Calculated properties

| Compound | Symmetry | Case | Functional | Remark | Result |
|---|---|---|---|---|---|
| ordered InBr<sub>0.8</sub>I<sub>0.2</sub> | C2/m, No. 12 | +3.6% [001]/[010] shear strain | WC | - | E<sub>strain</sub> 2.175 meV/atom; τ 0.550 GPa |
| LaAlF<sub>6</sub> | Fm-3m, No. 225 | [110] axis strained by +2%, remaining dimensions unchanged | GGA-PBEsol | - | E<sub>strain</sub> 2.797 meV/atom; axial stress under uniaxial loading (tensile positive) 2.525 GPa |
| Pb3ZrTi2O9 | Pm | +2.4% uniaxial strain along [001], other dimensions held | GGA-PBEsol | - | E<sub>strain</sub> 3.732 meV/atom; axial stress under uniaxial loading (tensile positive) 2.828 GPa |
| Sb<sub>2</sub>Te<sub>3</sub> | P-3m1, No. 164 | uniaxial [1-100] strain of +3% | rev-vdW-DF2 | - | E<sub>strain</sub> 4.529 meV/atom; axial stress under uniaxial loading (tensile positive) 1.455 GPa |
| cubic Laves phase TiCr<sub>2</sub> | - | uniaxial [111] strain of -2.4% | GGA-PBEsol | - | E<sub>strain</sub> 5.386 meV/atom; axial stress under uniaxial loading (tensile positive) -5.343 GPa |
| MnCoPd2Ni8 | P-1 | +2.4% biaxial strain in the (001) plane, other dimensions held | PET-OMat-S (machine-learned potential) | - | E<sub>strain</sub> 16.44 meV/atom; mean biaxial stress (tension positive) 8.745 GPa |
| Nb<sub>8</sub>Au | I4/mmm, No. 139 | (001) plane strained biaxially by -1% | PET-OMAD-S (machine-learned potential) | - | E<sub>strain</sub> 2.029 meV/atom; mean biaxial stress (tension positive) -1.884 GPa |
| RuAl<sub>2</sub> | I4/mmm, No. 139 | (100) plane strained biaxially by -1.5% | AM05 | - | E<sub>strain</sub> 6.689 meV/atom; mean biaxial stress (tension positive) -5.264 GPa |
| Zr5Al3 | I4/mcm | -2.25% uniaxial strain along [001], other dimensions held | MACE-MPA-0 (machine-learned potential) | - | E<sub>strain</sub> 5.215 meV/atom; axial stress under uniaxial loading (tensile positive) -3.675 GPa |
| NiAuIn | Imma, No. 74 | [010] axis strained by +1.6%, remaining dimensions unchanged | SevenNet-0 (machine-learned potential) | doubtful: it relaxed to a cell whose proportions differ from the given one's by over 8% | E<sub>strain</sub> 1.534 meV/atom; axial stress under uniaxial loading (tensile positive) 1.636 GPa |
| Mg<sub>2</sub>TiO<sub>4</sub> | Imma, No. 74 | ε<sub>biax</sub> = -2.4% in the (010) plane, all other strains zero | r²SCAN | doubtful: two programs disagree under PBEsol | E<sub>strain</sub> 15.34 meV/atom |
| CH<sub>7</sub>N<sub>7</sub>O<sub>4</sub> | Pc, No. 7 | (001) plane strained biaxially by -1% | rVV10 | - | E<sub>strain</sub> 0.098 meV/atom; mean biaxial stress (tension positive) -0.141 GPa |
| Ni10HgAu | C2/m | +6.75% shear strain between [010] and [100] | SevenNet-l3i5 (machine-learned potential) | - | E<sub>strain</sub> 15.79 meV/atom; τ 6.204 GPa |
| InGa<sub>2</sub>TeSe<sub>2</sub> | P3m1, No. 156 | (0001) plane strained biaxially by +2% | r2SCAN+D3(BJ) | - | E<sub>strain</sub> 6.259 meV/atom; mean biaxial stress (tension positive) 1.785 GPa |
| ordered Cd<sub>0.25</sub>Hg<sub>0.75</sub>S | R3m, No. 160 | uniaxial [11-20] strain of +2.4% | SevenNet-l3i5+D3(BJ) (machine-learned potential) | - | E<sub>strain</sub> 1.584 meV/atom; axial stress under uniaxial loading (tensile positive) 0.816 GPa |
| SmB5C | P4mm | (001) in-plane biaxial strain of +1%, no out-of-plane cell relaxation | SevenNet-l3i5 (machine-learned potential) | - | E<sub>strain</sub> 2.323 meV/atom; mean biaxial stress (tension positive) 3.757 GPa |